Simulation summary

HSE06 hybrid DFT run on Rh3Ti2(001) [I4/mmm, #139], slab thickness = 22.4 Å finished: density of states N(E) averaged over approximately EF ± 0.2 eV = 0.452 states/eV per atom
DFT (PBEsol) run on NNbTa [P-3m1, #164] finished: elastic stiffness constant C33 = 444.0 GPa, elastic stiffness constant C44 = 115.4 GPa, Poisson's ratio νH in the Hill approximation = 0.296, polycrystalline longitudinal elastic wave velocity vl = 6.061 km/s, S-wave velocity of the polycrystalline material = 3.262 km/s, ΘD (elastic) = 457.5 K
SOGGA run on In4SSe2Te3 [Cm, #8], Br substituting for Te (site 1 of 3), 1-in-9 replacement finished: density of states N(E) averaged over approximately EF ± 0.4 eV = 0.199 states/eV per atom
r²SCAN+D3(BJ) run on O2Se3TeZr3 [Cm, #8] finished: mean nearest-neighbour (NN) distance of oxygen for a coordination number of 3 = 2.136 Å
DFT (PBEsol) run on Ga3MnNi2(110) [P4/mmm, #123], slab thickness = 7.7 Å finished: spin polarisation in the vicinity of the Fermi level = -8.65 %, highest spin magnetic moment among all atomic sites = 3.185 μB
DFT (PBEsol) run on silicon-III, Mo at a substitutional site, 1-in-64 replacement finished: substitution energy = 1.72 eV
HSE06 hybrid DFT run on Cl2Hg3Se2 [I213, #199], As substituting for Se, 1-in-8 replacement (remark: doubtful: it includes the strain energy of another functional's geometry) finished: substitution energy = 1.54 eV
HSE06 hybrid DFT run on cobalt [Fm-3m, #225], Si at a substitutional site, 1-in-27 replacement finished: density of states N(E) averaged over approximately EF ± 0.4 eV = 0.366 states/eV per atom, spin polarisation in the vicinity of the Fermi level = -49.86 %, highest spin magnetic moment among all atomic sites = 1.932 μB
DFT (PBEsol) run on S4Ta3(0001) [P63/m, #176], slab thickness = 8.3 Å finished: calculated bandgap = 0.00 eV
r2SCAN meta-GGA run on Ag2ClBr [I-42d], S substituting for Cl, 1 in 8 finished: a-axis length = 5.898 Å, lattice constant c = 12.86 Å, average distance from the dopant site to its 4 nearest neighbors = 2.383 Å, relative change in mean atomic volume = -1.935 %
r²SCAN+rVV10 run on RuC4O4 [Ibam], B substituting for C (site 1 of 2), 1 in 16 finished: a-axis length = 6.851 Å, length of lattice vector b = 13.91 Å, lattice constant c = 5.744 Å, average distance from the dopant site to its nearest neighbor = 1.223 Å, relative change in mean atomic volume = 0.475 %
HISS run on BiAsS3 [Pnma], (001) surface, 19.5 Å film finished: conduction band minimum below the vacuum level = 4.39 eV
HSE06 hybrid DFT run on Cr3N2(0001) [R-3c, #167], slab thickness = 9.4 Å finished: E_vac − EF = 5.70 eV
r2SCAN meta-GGA run on zinc metasilicate [Ibam, #72], Mn substituting for Si, 1-in-8 replacement (remark: doubtful: it includes the strain energy of another functional's geometry) finished: substitution energy = 4.66 eV
r²SCAN+SOC run on Al2In2N3P [Pm, #6] finished: density of states N(E) averaged over approximately EF ± 0.4 eV = 0.041 states/eV per atom
r²SCAN+rVV10 run on hexagonal GaInO3, Pb substituting for In, 25% Pb doping finished: calculated maximum gap around the Fermi energy = 0.682 eV, calculated energy gap between occupied and unoccupied states = 0.000 eV [experimental value: undoped GaInO3 (β-Ga2O3 type, C2/m): band gap 3.3 eV (approximate)]